First-principles data

## polar orthorhombic (Pca21) Hf0.5Zr0.5O2 with Ga on 6.25% of the cation sites and compensating vacancies on 1.56% of the O sites, (001) film at +2% biaxial strain, one quasi-random Hf15Zr15Ga2O63 cell, uniform polarization reversal with oxygen crossing the cation planes, through Pbcm
LDA results
remark: not checked against measurements
switching barrier: 146.3 meV per formula unit
energy of the reversed state relative to the start, with the dopants left in place: 5.6 meV per formula unit
spontaneous polarization (half the charge switched along c): 71.7 μC/cm²

## wurtzite GaN doped with 16.7% Lu on the cation sites, (0001)-oriented film at +3% biaxial strain, single Ga40Lu8N48 special quasirandom structure, lowest unconstrained polarization-switching path found for 48 formula units
r²SCAN+rVV10 results
remark: not checked against measurements
switching barrier: 80.5 meV per formula unit

## Ti-doped polar orthorhombic Hf0.5Zr0.5O2 (Pca2₁) with Ti on 12.5% of cation sites, no applied stress, one quasirandom Hf14Zr14Ti4O64 supercell, single-domain homogeneous reversal, Pbcm-mediated, O crossing from one side of the cation planes to the other
HSE06 on r²SCAN+rVV10 geometries results
remark: not checked against measurements
switching barrier: 146.6 meV per formula unit

## polar orthorhombic (Pca21) Hf0.5Zr0.5O2 with Ge on 6.25% of the cation sites, (111) film at +1% biaxial strain, one quasi-random Hf15Zr15Ge2O64 cell, uniform polarization reversal through the tetragonal structure
LDA results
remark: not checked against measurements; the tetragonal structure is distorted
switching barrier: 32.7 meV per formula unit
energy of the reversed state relative to the start, with the dopants left in place: 13.8 meV per formula unit
spontaneous polarization (half the charge switched along c): 46.6 μC/cm²

## wurtzite AlN doped with 8.33% La on the cation sites, (0001)-oriented film at +2% biaxial strain, single Al44La4N48 special quasirandom structure, lowest unconstrained polarization-switching path found for 48 formula units
HSE06 on r²SCAN+rVV10 geometries results
remark: not checked against measurements
switching barrier: 55.5 meV per formula unit

## Pca2₁ HfO2 with 3.12% Ca on cation sites, compensated by vacancies on 1.56% of O sites, ε = 0% (biaxial), (111) film, Hf31CaO63 SQS supercell, uniform P reversal along the tetragonal-mediated path
r²SCAN results
remark: not checked against measurements
switching barrier: 70.2 meV per formula unit
energy of the reversed state relative to the start, with the dopants left in place: 16.4 meV per formula unit
spontaneous polarization (half the charge switched along c): 47.9 μC/cm²

## polar o-ZrO2 co-doped with cation-site Ga (6.25%) and anion-site F (3.12%), fully relaxed, one Zr30Ga2O62F2 SQS, uniform switching through the tetragonal P4_2/nmc structure
r²SCAN+rVV10 results
remark: not checked against measurements
switching barrier: 36.7 meV per formula unit
energy of the reversed state relative to the start, with the dopants left in place: 24.8 meV per formula unit
spontaneous polarization (half the charge switched along c): 44.9 μC/cm²

## wurtzite Al0.67Sc0.33N with B on 16.7% of the cation sites, (0001) film at +1% biaxial strain, one quasi-random Al24Sc16B8N48 cell, uniform polarization reversal through the layered hexagonal structure
r²SCAN results
remark: not checked against measurements
switching barrier: 229.1 meV per formula unit
energy of the reversed state relative to the start, with the dopants left in place: 61.3 meV per formula unit

## wurtzite AlN doped with 4.17% B on the cation sites, (0001)-oriented film at +1% biaxial strain, single Al46B2N48 special quasirandom structure, lowest unconstrained polarization-switching path found for 48 formula units
LDA results
remark: not checked against measurements
switching barrier: 83.9 meV per formula unit

## polar orthorhombic (space group No. 29) ZrO2 co-substituted with Y (3.12% of cation sites) and Sc (3.12% of cation sites) plus compensating O-site vacancies (1.56% of O sites), no applied stress, Zr30YScO63 quasirandom supercell (one configuration), homogeneous reversal via polar-spacer layer interchange
r²SCAN+rVV10 results
remark: not checked against measurements
switching barrier: 35.7 meV per formula unit
energy of the reversed state relative to the start, with the dopants left in place: 17.3 meV per formula unit
spontaneous polarization (half the charge switched along c): 48.7 μC/cm²

## wurtzite GaN doped with 8.33% In on the cation sites, zero external stress, single Ga44In4N48 SQS cell, lowest-lying free (unconstrained) switching path found, 48-f.u. cell
r²SCAN results
remark: not checked against measurements
switching barrier: 113.1 meV per formula unit

## polar orthorhombic (Pca21) ZrO2 with Nb on 12.5% of the cation sites and N on 6.25% of the anion sites, stress-free, one quasi-random Zr28Nb4O60N4 cell, lowest unconstrained path found for polarization reversal in 32 formula units
PBEsol results
remark: not checked against measurements
switching barrier: 37.9 meV per formula unit